Relaxed structures from a DFT study of the reaction Si-O + HCl → Si-Cl + H-O of one molecule with one Si-O bond in amorphous SiO2 of low density

They can include metastable forms, forms that only their symmetry keeps from distorting, and reference structures, such as a clean host or a free molecule. Many lattices were held, and may come from another functional. Learned potentials proposed many of the starting structures, and made any amorphous part.

A cell of the film with the gas or its products, at a minimum along the reaction's path (1 Cl, 1 H, 72 O and 36 Si atoms), relaxed in r2SCAN+rVV10:
110
Lattice="12.0063 -0.0987 -0.417 -0.0958 12.1549 0.129 -0.4126 0.1279 12.502" pbc="T T T"
O 10.185 1.236 -0.268
O 7.895 2.524 -0.107
Si 7.552 4.081 -0.064
O 1.901 4.357 0.008
Si 10.8 10.131 0.071
O 11.801 11.412 0.094
O 11.697 8.795 0.232
O 7.901 12.048 0.24
O 8.887 4.943 0.327
O 1.621 7.02 0.262
O 0.758 1.878 0.455
Si 0.599 3.49 0.467
H 4.291 11.843 0.523
Si 1.275 8.541 0.687
O 7.223 9.537 0.673
Si 7.114 7.927 0.753
O 6.43 4.32 1.081
O 9.679 10.311 1.225
Si 8.111 10.775 1.229
Cl 4.728 0.462 1.365
O 8.491 7.338 1.396
Si 9.091 5.856 1.664
O 5.845 7.537 1.687
O 0.188 3.999 1.927
O 10.643 5.966 2.069
O 1.787 8.698 2.212
Si 6.7 4.469 2.667
O 8.198 5.13 2.825
O 7.693 11.137 2.759
Si -0.035 5.234 2.928
O 1.229 6.234 3.001
Si 5.279 7.04 3.127
O 3.696 7.235 3.224
O 6.686 3.002 3.337
O 5.577 5.449 3.277
Si 2.126 7.554 3.315
O 11.745 4.447 3.946
O 8.531 1.106 3.988
Si 8.321 11.628 4.176
O 6.021 7.878 4.318
O 9.688 10.76 4.369
Si 7.484 2.248 4.521
O 8.647 8.271 4.474
O 11.291 8.61 4.674
O 1.781 8.084 4.802
Si 9.849 9.264 4.988
Si 7.34 7.602 5.211
O 8.261 3.388 5.341
Si 11.381 5.007 5.405
O 7.377 5.987 5.367
O 6.407 1.518 5.485
O 9.845 5.451 5.467
O 7.436 11.333 5.528
Si 0.532 7.972 5.826
Si 8.412 4.877 5.912
O 0.259 6.411 6.136
Si 6.494 0.101 6.261
O 4.981 11.484 6.282
O 11.596 3.817 6.449
O 9.741 9.369 6.604
O 7.372 8.229 6.727
O 3.27 9.541 7.105
O 2.538 12.088 7.149
O 0.873 8.634 7.267
Si 3.791 11.055 7.262
O 8.223 4.762 7.52
Si 8.79 8.451 7.526
O 1.337 2.181 7.738
O 6.905 0.435 7.812
O 9.504 7.015 7.783
O 10.785 1.682 7.858
Si -0.072 2.922 8.056
Si 2.217 8.832 8.13
Si 1.828 0.711 8.193
Si 8.789 5.814 8.607
O 2.838 7.433 8.675
O 0.402 12.019 8.735
Si 11.111 0.374 8.779
O 4.394 11.116 8.765
O 9.786 11.492 8.892
O 8.641 9.112 8.964
Si 6.941 0.357 9.442
O 2.877 0.895 9.433
O 0.054 3.754 9.428
O 9.828 5.031 9.525
O 7.664 6.51 9.515
O 1.959 9.746 9.475
O 5.097 6.586 9.743
Si 8.863 10.47 9.763
Si 11.266 4.601 10.042
O 7.357 11.027 9.962
Si 4.018 12.1 9.992
O 5.502 0.716 10.139
Si 3.631 7.132 10.062
O 8.002 1.309 10.237
O 11.444 0.854 10.283
Si 6.461 6.334 10.56
O 0.215 5.983 10.712
O 3.704 8.505 10.941
O 2.853 6.041 10.955
Si 2.681 9.76 10.951
O 6.527 4.793 11.067
O 9.593 10.191 11.163
O 3.509 11.144 11.205
O 11.037 3.85 11.456
Si 1.466 5.923 11.749
O 6.536 7.393 11.784
Si 11.277 0.881 11.884
Si 8.204 1.326 11.868
O 1.62 9.657 12.154

A cell of the film with the gas or its products, at a minimum along the reaction's path (1 Cl, 1 H, 72 O and 36 Si atoms), relaxed in r2SCAN+rVV10:
110
Lattice="12.0063 -0.0987 -0.417 -0.0958 12.1549 0.129 -0.4126 0.1279 12.502" pbc="T T T"
O 10.18 1.182 -0.218
O 7.908 2.501 -0.102
Si 7.572 4.057 -0.058
O 1.87 4.333 0.011
Si 10.797 10.099 0.092
O 11.808 11.372 0.107
O 8.892 4.927 0.337
O 1.616 6.993 0.286
O 11.684 8.759 0.271
O 7.873 12.031 0.275
O 0.753 1.839 0.488
Si 0.592 3.45 0.498
Cl 4.281 1.685 0.603
H 5.019 2.732 0.727
Si 1.266 8.516 0.706
O 7.219 9.513 0.688
Si 7.118 7.904 0.759
O 6.437 4.254 1.098
O 9.673 10.297 1.24
Si 8.104 10.75 1.249
O 8.509 7.325 1.386
Si 9.107 5.847 1.667
O 5.865 7.498 1.706
O 0.202 3.962 1.964
O 10.657 5.941 2.074
O 1.793 8.673 2.226
Si 6.721 4.443 2.689
O 8.204 5.127 2.825
O 7.679 11.101 2.782
Si -0.025 5.208 2.95
O 1.238 6.208 3.022
Si 5.286 7.004 3.142
O 3.704 7.205 3.232
O 5.578 5.409 3.281
Si 2.134 7.53 3.328
O 6.725 2.978 3.358
O 8.55 1.062 4.002
O 11.741 4.435 3.971
Si 8.319 11.585 4.199
O 6.027 7.829 4.341
O 9.679 10.708 4.391
Si 7.524 2.218 4.541
O 8.65 8.218 4.483
O 11.297 8.565 4.67
O 1.796 8.06 4.816
Si 9.853 9.209 4.999
Si 7.349 7.549 5.229
O 8.323 3.355 5.343
Si 11.393 4.994 5.435
O 7.382 5.931 5.376
O 6.444 1.51 5.516
O 9.859 5.452 5.502
O 7.432 11.306 5.551
Si 0.544 7.95 5.837
Si 8.436 4.842 5.931
O 0.282 6.389 6.165
Si 6.503 0.089 6.289
O 4.976 11.501 6.305
O 11.597 3.795 6.471
O 9.759 9.298 6.617
O 7.391 8.167 6.746
O 3.257 9.572 7.117
O 2.548 12.128 7.193
O 0.872 8.636 7.268
Si 3.79 11.08 7.297
O 8.231 4.715 7.535
Si 8.806 8.395 7.551
O 6.921 0.412 7.837
O 1.339 2.199 7.826
O 9.512 6.96 7.839
O 10.781 1.656 7.878
Si -0.091 2.915 8.098
Si 2.214 8.842 8.136
Si 1.842 0.725 8.257
Si 8.753 5.77 8.642
O 2.841 7.437 8.657
Si 11.113 0.353 8.804
O 4.396 11.125 8.796
O 0.418 12.017 8.778
O 9.801 11.454 8.906
O 8.653 9.077 8.977
Si 6.948 0.322 9.468
O 2.89 0.892 9.497
O -0.024 3.762 9.463
O 7.597 6.487 9.492
O 1.951 9.732 9.491
O 9.727 4.982 9.628
O 5.046 6.533 9.782
Si 8.874 10.436 9.776
O 7.367 10.989 9.975
Si 11.187 4.573 10.107
Si 3.582 7.106 10.063
Si 4.025 12.083 10.054
O 5.523 0.688 10.177
O 11.421 0.841 10.311
O 8.023 1.265 10.261
Si 6.425 6.308 10.572
O 0.111 5.971 10.779
O 2.762 6.009 10.91
O 3.663 8.459 10.966
Si 2.669 9.742 10.974
O 6.521 4.77 11.09
O 9.596 10.156 11.181
O 3.511 11.102 11.232
O 11 3.796 11.512
Si 1.407 5.901 11.758
O 6.526 7.368 11.793
Si 11.273 0.845 11.913
Si 8.207 1.288 11.891
O 1.586 9.631 12.159

A cell of the film after the reaction (1 Cl, 1 H, 72 O and 36 Si atoms), relaxed in r2SCAN+rVV10:
110
Lattice="12.0063 -0.0987 -0.417 -0.0958 12.1549 0.129 -0.4126 0.1279 12.502" pbc="T T T"
O 10.21 1.208 -0.151
O 7.918 2.507 -0.13
Si 7.554 4.058 -0.072
O 1.934 4.321 0.029
Si 10.794 10.111 0.072
O 11.827 11.371 0.075
O 7.896 12.036 0.216
O 8.886 4.925 0.326
O 1.568 6.962 0.312
O 11.666 8.76 0.251
O 0.788 1.842 0.481
Si 0.633 3.455 0.49
Si 1.232 8.481 0.734
O 7.242 9.519 0.663
Si 7.14 7.908 0.754
O 6.436 4.283 1.079
O 9.688 10.323 1.232
Si 8.117 10.77 1.211
O 8.517 7.32 1.396
Si 9.102 5.83 1.664
O 5.869 7.524 1.69
O 0.223 3.959 1.954
O 10.657 5.92 2.071
O 1.752 8.662 2.25
Si 6.705 4.443 2.664
O 7.672 11.139 2.732
O 8.198 5.114 2.824
Si -0.022 5.195 2.947
O 1.244 6.193 3.03
Si 5.292 7.018 3.124
O 3.707 7.224 3.208
O 6.691 2.98 3.342
O 5.579 5.426 3.265
Si 2.135 7.515 3.338
O 8.53 1.079 3.998
O 11.752 4.428 3.973
Si 8.305 11.6 4.159
O 6.028 7.85 4.322
O 9.667 10.72 4.347
Si 7.476 2.218 4.53
O 8.655 8.221 4.482
O 11.304 8.604 4.676
O 1.805 8.042 4.828
Si 9.846 9.234 4.985
Si 7.341 7.565 5.223
O 8.246 3.356 5.361
Si 11.351 5.011 5.415
O 9.814 5.455 5.423
O 7.347 5.949 5.393
O 6.39 1.467 5.47
O 7.398 11.28 5.483
Si 0.54 7.962 5.834
Si 8.407 4.85 5.918
O 0.231 6.411 6.164
Si 6.583 0.092 6.31
O 11.505 3.835 6.482
O 9.738 9.349 6.601
O 7.378 8.196 6.735
O 5.096 11.477 6.655
O 0.915 8.651 7.25
O 3.354 9.606 7.349
O 2.618 12.147 7.267
O 8.275 4.736 7.532
Si 8.794 8.431 7.532
Si 3.847 11.127 7.599
O 7.247 0.495 7.743
O 1.299 2.208 7.676
O 9.524 7.004 7.796
O 10.771 1.65 7.862
Si -0.111 2.912 8.05
Si 1.86 0.802 8.247
Si 2.207 8.829 8.185
Si 8.814 5.799 8.621
O 2.8 7.412 8.724
Si 11.13 0.369 8.808
O 0.462 12.071 8.816
O 9.859 11.427 8.902
O 8.628 9.097 8.966
O 4.209 11.24 9.169
Si 7.095 0.433 9.363
O 0.032 3.714 9.438
O 2.84 1.122 9.5
O 7.665 6.489 9.503
O 1.818 9.684 9.544
O 9.844 5.041 9.573
O 5.648 0.937 9.845
O 5.102 6.597 9.754
Si 8.874 10.457 9.759
O 7.383 11.068 9.926
Si 11.281 4.574 10.064
Si 3.641 7.142 10.086
Si 4.136 0.368 10.152
O 8.176 1.295 10.244
O 11.391 0.876 10.318
Si 6.471 6.32 10.559
O 0.263 5.937 10.713
O 3.726 8.559 10.916
O 2.889 6.088 11.042
Si 2.599 9.707 10.957
O 6.527 4.781 11.065
O 9.57 10.162 11.177
O 3.317 11.186 11.338
O 11.066 3.827 11.484
Si 1.482 5.891 11.783
O 6.554 7.376 11.786
Si 11.284 0.862 11.919
Si 8.254 1.312 11.88
Cl 4.088 1.443 12.053
O 1.613 9.589 12.215
H 3.126 11.58 12.217

A cell of the film with the gas or its products, at a minimum along the reaction's path (1 Cl, 1 H, 72 O and 36 Si atoms), relaxed in r2SCAN+rVV10:
110
Lattice="12.0063 -0.0987 -0.417 -0.0958 12.1549 0.129 -0.4126 0.1279 12.502" pbc="T T T"
O 10.188 1.176 -0.256
O 7.927 2.506 -0.099
H 3.585 2.948 -0.059
Si 7.577 4.061 -0.062
O 1.91 4.293 -0.013
Si 10.804 10.087 0.076
O 11.813 11.363 0.088
Cl 4.265 1.888 0.21
O 8.912 4.927 0.323
O 1.611 6.958 0.289
O 11.694 8.748 0.256
O 7.881 12.032 0.26
O 0.748 1.838 0.476
Si 0.587 3.447 0.466
Si 1.272 8.493 0.694
O 7.224 9.513 0.677
Si 7.118 7.903 0.751
O 6.464 4.311 1.088
O 9.681 10.293 1.224
Si 8.113 10.75 1.234
O 8.501 7.322 1.386
Si 9.111 5.846 1.657
O 5.855 7.505 1.688
O 0.195 3.99 1.914
O 10.665 5.967 2.054
O 1.801 8.658 2.212
Si 6.735 4.447 2.675
O 8.229 5.119 2.827
O 7.689 11.109 2.765
Si -0.029 5.219 2.923
O 1.248 6.198 3.016
Si 5.296 7.005 3.129
O 3.712 7.196 3.225
O 6.732 2.979 3.343
O 5.599 5.415 3.281
Si 2.144 7.521 3.32
O 11.723 4.423 3.931
O 8.555 1.067 3.998
Si 8.33 11.59 4.183
O 6.038 7.842 4.319
O 9.694 10.714 4.365
Si 7.515 2.216 4.531
O 8.665 8.223 4.471
O 11.308 8.568 4.671
O 1.802 8.054 4.806
Si 9.864 9.22 4.985
Si 7.357 7.559 5.21
O 8.297 3.35 5.356
Si 11.39 4.973 5.402
O 7.388 5.943 5.365
O 6.432 1.489 5.491
O 9.86 5.428 5.496
O 7.444 11.297 5.533
Si 0.551 7.934 5.825
Si 8.426 4.842 5.924
O 0.282 6.369 6.128
Si 6.506 0.071 6.27
O 4.988 11.463 6.293
O 11.614 3.765 6.422
O 9.757 9.328 6.601
O 7.389 8.186 6.724
O 3.291 9.511 7.121
O 2.544 12.055 7.161
O 0.889 8.597 7.265
Si 3.804 11.029 7.284
O 8.221 4.734 7.53
Si 8.804 8.416 7.526
O 1.344 2.145 7.748
O 6.923 0.399 7.82
O 9.516 6.983 7.798
O 10.792 1.649 7.863
Si -0.066 2.887 8.048
Si 2.229 8.798 8.135
Si 1.839 0.676 8.209
Si 8.784 5.788 8.617
O 2.836 7.391 8.68
O 0.409 11.986 8.745
Si 11.12 0.343 8.787
O 4.401 11.1 8.784
O 9.795 11.461 8.906
O 8.644 9.086 8.957
O 2.882 0.868 9.448
O 0.046 3.745 9.407
Si 6.944 0.32 9.451
O 9.811 5.002 9.547
O 7.657 6.493 9.512
O 1.963 9.706 9.477
O 5.09 6.538 9.754
Si 8.87 10.436 9.77
Si 11.256 4.569 10.038
O 7.367 10.993 9.977
Si 4.018 12.072 10.029
O 5.514 0.682 10.15
Si 3.627 7.095 10.068
O 8.008 1.274 10.246
O 11.452 0.832 10.29
Si 6.461 6.306 10.563
O 0.203 5.948 10.727
O 3.701 8.462 10.949
O 2.849 6.001 10.966
Si 2.684 9.727 10.957
O 6.544 4.766 11.072
O 9.6 10.138 11.167
O 3.504 11.099 11.215
O 11.037 3.801 11.446
Si 1.459 5.885 11.753
O 6.537 7.368 11.783
Si 11.281 0.834 11.89
Si 8.207 1.294 11.874
O 1.601 9.59 12.139

A cell of the film with the gas or its products, at a minimum along the reaction's path (1 Cl, 1 H, 72 O and 36 Si atoms), relaxed in r2SCAN+rVV10:
110
Lattice="12.0063 -0.0987 -0.417 -0.0958 12.1549 0.129 -0.4126 0.1279 12.502" pbc="T T T"
O 10.245 1.211 -0.235
O 7.936 2.478 -0.147
Si 7.57 4.027 -0.052
O 1.969 4.322 0.046
Si 10.828 10.098 0.113
O 11.842 11.37 0.093
O 1.571 6.952 0.31
O 11.71 8.757 0.276
O 7.951 12.02 0.29
O 0.81 1.841 0.442
O 8.906 4.887 0.353
Si 0.668 3.454 0.507
Si 1.285 8.489 0.725
O 7.3 9.493 0.713
Si 7.187 7.883 0.785
O 6.458 4.234 1.108
O 9.737 10.306 1.29
Si 8.163 10.744 1.272
O 8.556 7.282 1.439
Si 9.13 5.787 1.695
O 5.905 7.494 1.704
O 0.274 3.922 1.99
O 10.685 5.86 2.108
O 1.797 8.642 2.25
Si 6.721 4.415 2.69
O 8.219 5.072 2.85
O 7.705 11.105 2.792
Si 0.021 5.162 2.983
O 1.274 6.176 3.054
Si 5.321 7.006 3.141
O 3.736 7.206 3.235
O 5.605 5.412 3.288
Si 2.162 7.506 3.348
O 6.695 2.96 3.386
O 8.547 1.069 4.031
O 11.809 4.411 4.027
Si 8.32 11.592 4.217
O 6.055 7.851 4.333
O 9.691 10.735 4.424
O 8.679 8.24 4.523
Si 7.517 2.224 4.565
O 11.333 8.617 4.733
O 1.824 8.042 4.836
Si 9.874 9.24 5.042
Si 7.361 7.573 5.246
O 8.328 3.375 5.335
Si 11.361 5.042 5.438
O 9.832 5.513 5.385
O 7.363 5.956 5.408
O 7.405 11.297 5.546
O 6.459 1.517 5.565
Si 8.447 4.87 5.902
Si 0.581 7.973 5.87
O 0.264 6.42 6.2
Si 6.526 0.09 6.329
O 4.983 11.534 6.432
O 11.414 3.899 6.563
O 9.756 9.348 6.659
O 7.396 8.19 6.767
O 2.461 12.079 7.091
O 0.969 8.658 7.284
O 3.39 9.611 7.334
Si 3.79 11.169 7.438
O 8.319 4.718 7.514
O 1.134 2.14 7.554
Si 8.814 8.408 7.567
O 9.552 6.979 7.797
O 7.013 0.38 7.856
O 10.65 1.671 7.916
Si 1.623 0.677 8.008
Si -0.215 2.906 8.062
Si 2.261 8.851 8.226
Si 8.86 5.762 8.619
O 0.25 11.976 8.621
Si 11.013 0.339 8.794
O 2.857 7.436 8.762
O 9.728 11.428 8.943
O 4.195 11.52 8.936
O 8.662 9.026 9.025
O 2.602 1.029 9.362
Si 6.999 0.289 9.482
O 0.094 3.619 9.477
O 9.926 4.992 9.522
O 7.721 6.423 9.533
O 1.915 9.747 9.555
O 5.153 6.62 9.784
Si 8.837 10.389 9.829
H 2.31 1.739 9.984
O 7.325 10.927 10.007
Si 11.35 4.548 10.066
Si 3.695 7.18 10.134
Si 4.068 0.275 10.21
O 5.637 0.754 10.203
O 11.482 0.788 10.276
O 8.142 1.18 10.252
Si 6.514 6.306 10.585
O 0.349 5.898 10.675
O 3.779 8.587 10.952
Si 2.699 9.805 11.002
O 6.534 4.768 11.098
O 2.953 6.101 11.078
O 9.584 10.145 11.226
O 3.417 11.214 11.276
O 11.103 3.854 11.507
Cl 3.615 1.864 11.653
Si 1.533 5.893 11.791
O 6.63 7.363 11.809
Si 11.323 0.84 11.889
Si 8.267 1.274 11.882
O 1.646 9.584 12.2

A cell of the film after the reaction (1 Cl, 1 H, 72 O and 36 Si atoms), relaxed in r2SCAN+rVV10:
110
Lattice="12.0063 -0.0987 -0.417 -0.0958 12.1549 0.129 -0.4126 0.1279 12.502" pbc="T T T"
O 10.249 1.22 -0.255
O 7.936 2.479 -0.138
Si 7.57 4.028 -0.042
O 1.998 4.321 0.053
Si 10.829 10.105 0.111
O 11.844 11.376 0.078
O 1.537 6.938 0.303
O 11.71 8.764 0.266
O 7.959 12.024 0.298
O 0.815 1.843 0.419
O 8.906 4.887 0.362
Si 0.685 3.458 0.494
Si 1.281 8.479 0.721
O 7.313 9.495 0.726
Si 7.198 7.885 0.797
O 6.457 4.234 1.117
O 9.749 10.315 1.298
Si 8.174 10.749 1.283
O 8.561 7.281 1.457
Si 9.133 5.783 1.706
O 5.909 7.496 1.707
O 0.277 3.919 1.976
O 10.69 5.855 2.112
O 1.789 8.628 2.247
Si 6.721 4.415 2.699
O 7.716 11.111 2.802
O 8.222 5.066 2.859
Si 0.026 5.152 2.978
O 1.282 6.163 3.056
Si 5.323 7.01 3.144
O 3.737 7.209 3.237
O 5.609 5.417 3.296
Si 2.161 7.499 3.349
O 6.688 2.961 3.397
O 8.545 1.076 4.046
O 11.81 4.398 4.021
Si 8.323 11.6 4.229
O 6.056 7.86 4.334
O 9.698 10.749 4.442
O 8.68 8.254 4.538
Si 7.509 2.228 4.578
O 1.818 8.038 4.835
O 11.332 8.623 4.76
Si 9.874 9.254 5.061
O 8.314 3.382 5.348
Si 7.358 7.585 5.253
Si 11.357 5.034 5.428
O 9.831 5.512 5.372
O 7.364 5.968 5.417
O 6.452 1.517 5.576
O 7.4 11.298 5.551
Si 8.447 4.878 5.906
Si 0.582 7.965 5.878
O 0.262 6.409 6.194
Si 6.516 0.086 6.334
O 4.973 11.529 6.43
O 11.398 3.892 6.555
O 9.743 9.372 6.676
O 7.384 8.204 6.773
O 2.435 12.037 7.074
O 0.982 8.634 7.295
O 3.405 9.59 7.349
Si 3.78 11.156 7.434
O 1.1 2.102 7.504
O 8.331 4.73 7.519
Si 8.8 8.423 7.574
O 9.55 6.999 7.787
O 6.996 0.37 7.864
O 10.625 1.667 7.906
Si 1.586 0.642 7.976
Si -0.228 2.885 8.039
Si 2.271 8.835 8.24
Si 8.888 5.772 8.618
O 0.205 11.95 8.585
Si 10.987 0.33 8.779
O 2.868 7.426 8.791
O 9.692 11.432 8.948
O 4.178 11.534 8.928
O 8.637 9.026 9.038
O 2.549 1.004 9.339
Si 6.977 0.288 9.491
O 0.118 3.586 9.453
O 9.989 5.014 9.486
O 7.76 6.411 9.56
O 1.916 9.742 9.559
O 5.183 6.638 9.788
Si 8.812 10.39 9.841
H 2.243 1.719 9.948
Si 11.402 4.544 10.035
O 7.3 10.927 10.026
Si 4.041 0.292 10.196
O 5.616 0.757 10.207
Si 3.729 7.199 10.154
O 11.479 0.78 10.255
O 8.123 1.182 10.254
O 0.431 5.87 10.63
Si 6.538 6.309 10.596
O 3.816 8.623 10.942
Si 2.706 9.815 11.002
O 6.535 4.77 11.108
O 3.007 6.139 11.138
O 9.569 10.149 11.233
O 3.393 11.24 11.276
O 11.136 3.872 11.483
Cl 3.578 1.909 11.594
Si 1.567 5.891 11.796
O 6.651 7.365 11.82
Si 11.325 0.844 11.868
Si 8.265 1.276 11.882
O 1.663 9.563 12.203

A cell of the film with the gas or its products, at a minimum along the reaction's path (1 Cl, 1 H, 72 O and 36 Si atoms), relaxed in r2SCAN+rVV10:
110
Lattice="12.6219 -0.3229 -0.1743 -0.3247 11.9577 0.0603 -0.176 0.0617 12.094" pbc="T T T"
O 7.211 4.432 -0.058
O 9.422 7.78 0.067
Si 10.401 6.467 0.222
O 2.909 3.092 0.473
Si 8.984 9.208 0.721
O 4.25 0.343 0.839
O 9.634 5.168 0.813
O 8.845 0.633 1.093
O 4.848 4.763 1.089
O 11.644 6.908 1.139
Si 8.217 4.544 1.217
Si 1.37 10.977 1.241
O -0.002 10.134 1.303
Si 5.971 9.18 1.404
O 7.579 9.092 1.518
Si 3.57 3.935 1.677
O 10.052 9.674 1.821
O 8.395 3.088 1.913
O 2.687 10.247 1.906
O 1.437 0.348 2.111
O 5.281 7.912 2.133
O 5.378 10.51 2.137
O 2.502 4.987 2.234
O 7.605 5.662 2.217
Si 3.95 11.271 2.173
Si 8.935 1.625 2.379
Si 11.542 9.76 2.365
Si 12.304 7.06 2.595
O 1.294 7.241 2.701
O 10.457 1.765 2.92
O 4.022 2.923 2.855
O 11.916 8.477 3.246
O 11.692 11.041 3.325
Si 2.245 6.104 3.359
O 4.046 0.03 3.534
Si 0.749 0.281 3.588
O 8.094 0.999 3.619
O 11.674 5.966 3.58
O 6.129 4.161 3.653
Si 7.1 5.424 3.718
Si 5.023 7.558 3.702
O 3.647 6.726 3.861
O 0.285 1.727 4.082
Si 5.042 3.099 4.094
Si 11.446 2.035 4.172
O 6.281 6.7 4.263
O 11.744 3.589 4.358
O 5.765 1.711 4.458
O 8.378 5.034 4.628
O 1.403 5.408 4.568
O 4.97 8.91 4.56
O 1.431 11.546 4.714
Si 7.03 0.773 4.811
Si -0.21 5.333 4.81
Si 3.301 -0.059 4.988
O 6.259 11.183 4.996
O 4.269 3.611 5.421
O 10.801 1.5 5.578
Si 5.221 10.096 5.615
O 3.271 1.281 5.886
O 3.775 10.78 5.899
O 12.104 5.473 6.144
Si 8.415 4.63 6.187
O 7.527 1.251 6.294
O 9.655 3.675 6.546
Si 3.91 2.574 6.619
O 7.076 3.807 6.584
Si 10.631 2.419 6.904
O 8.444 6.03 6.983
O 5.8 9.498 6.985
Si 6.858 2.363 7.297
O 12.055 3.086 7.316
O 5.257 2.153 7.445
Si 12.28 4.685 7.541
O 2.861 3.291 7.599
O 10.047 1.626 8.19
O 1.157 5.247 8.238
Si 7.772 6.486 8.374
O 7.498 8.082 8.421
Si 6.1 8.915 8.446
O 11.161 5.236 8.545
Si 2.524 4.501 8.618
O 6.336 5.748 8.556
O 7.595 2.318 8.742
O 3.716 5.586 8.651
O 4.924 7.908 8.955
Si 4.998 6.318 9.275
Cl 10.756 9.164 9.266
Si 9.08 2.144 9.4
O 8.759 5.993 9.536
O 6.214 10.14 9.489
Si 10.11 5.132 9.752
H 9.792 9.746 9.881
O 9.661 3.565 9.968
O 2.332 3.878 10.093
O 9.024 1.035 10.584
O 3.183 1.45 10.611
O 4.053 11.121 10.663
O 5.165 6.063 10.875
Si 5.563 10.597 10.89
Si 3.263 2.988 11.049
O 4.819 3.473 10.957
O 10.842 5.91 10.961
Si 3.396 0.11 11.463
O 6.49 11.786 11.514
Si 8.404 0.053 11.72
O 8.727 10.494 11.716
Si 5.458 4.737 11.764
O 1.608 11.412 11.816
O 5.47 9.332 11.912

A cell of the film after the reaction (1 Cl, 1 H, 72 O and 36 Si atoms), relaxed in r2SCAN+rVV10:
110
Lattice="12.6219 -0.3229 -0.1743 -0.3247 11.9577 0.0603 -0.176 0.0617 12.094" pbc="T T T"
O 2.908 3.164 0.423
Si 10.518 5.917 0.531
Si 8.907 8.62 0.739
O 4.352 0.369 0.844
O 9.506 7.127 0.871
O 9.774 4.538 0.953
O 0.131 10.021 1.029
O 9.109 0.688 1.141
O 4.901 4.775 1.053
Si 1.48 10.909 1.088
O 11.94 6.189 1.226
O 10.071 9.642 1.214
Si 8.205 4.297 1.254
Si 6.022 9.217 1.483
Si 3.594 3.983 1.627
O 7.616 8.961 1.668
O 1.404 0.297 1.892
Si 11.505 9.668 1.92
O 2.765 10.255 1.885
O 8.067 2.888 2.045
O 7.671 5.542 2.143
O 2.558 5.046 2.23
O 5.214 7.982 2.151
O 5.449 10.559 2.229
Si 4.003 11.302 2.179
Si 8.886 1.555 2.495
Si 12.379 6.908 2.602
O 4.048 2.924 2.755
O 11.707 8.342 2.793
O 1.377 7.293 2.864
O 11.611 10.921 2.936
O 10.283 1.963 3.188
Si 0.619 0.208 3.325
Si 2.342 6.107 3.423
O 3.992 0.105 3.497
O 8.066 0.721 3.617
O 6.023 4.317 3.673
Si 7.138 5.451 3.651
Si 5.078 7.579 3.719
O 11.776 6.027 3.796
O 0.121 1.61 3.9
O 3.765 6.664 3.925
Si 5.026 3.14 4.016
O 6.439 6.81 4.161
O 5.822 1.79 4.346
Si 11.452 2.061 4.294
O 11.944 3.565 4.489
O 1.285 11.522 4.5
O 8.402 5.01 4.555
O 1.532 5.383 4.634
O 4.971 8.875 4.647
Si 6.961 0.741 4.794
Si -0.069 5.335 4.931
Si 2.797 11.899 4.929
O 6.04 11.225 5.075
O 4.157 3.582 5.304
Si 5.002 10.126 5.645
O 3.11 1.262 5.805
O 10.966 1.543 5.776
O 3.498 10.714 5.764
Si 8.425 4.629 6.117
O 7.489 1.28 6.243
O 12.244 5.507 6.243
Si 3.79 2.558 6.499
O 9.679 3.7 6.475
O 7.05 3.85 6.486
O 8.525 6.027 6.908
Si 10.648 2.521 7.039
O 5.43 9.685 7.114
Si 6.759 2.407 7.18
O 5.164 2.151 7.281
O 2.789 3.316 7.501
O 12.013 3.231 7.571
Si -0.248 5.139 7.856
O 7.41 8.219 7.982
Si 7.854 6.689 8.203
O 9.92 1.833 8.322
O 1.276 5.344 8.322
Si 6.035 8.978 8.402
Si 2.625 4.515 8.577
O 3.915 5.492 8.575
O 11.318 5.555 8.634
O 6.547 5.817 8.604
O 7.397 2.413 8.66
O 4.992 7.878 8.997
Si 5.137 6.287 9.263
Si 8.855 2.536 9.354
O 8.985 6.67 9.368
O 6.37 10.088 9.504
O 9.311 4.077 9.555
Si 10.08 5.496 9.646
O 2.44 3.871 10.036
O 3.216 1.442 10.614
H 8.71 8.39 10.596
O 4.441 11.338 10.662
O 8.723 1.879 10.821
O 5.262 6 10.853
Si 5.876 10.627 10.93
Cl 9.996 11.483 10.921
Si 3.315 2.979 11.03
O 4.887 3.41 10.968
O 10.695 5.839 11.074
O 8.271 8.894 11.297
Si 3.603 0.118 11.43
O 6.992 11.656 11.516
Si 8.718 0.487 11.652
O 1.872 11.27 11.695
Si 5.534 4.68 11.75
O 7.108 4.394 12.007
O 5.556 9.444 11.997
